Simulation summary

At the PBEsol level, an adsorbed Ni monomer on Ti(0001) stretched biaxially by 1.5% shows a nearest-neighbor Ti distance at the saddle point of the minimum-barrier hop of 2.36 Å, a saddle-point height over the outermost atom of the clean surface, lowest-energy hopping path of 1.65 Å and an absolute Hirshfeld spin moment of the adatom at the saddle point of the easiest hop of 0.00 Bohr magnetons.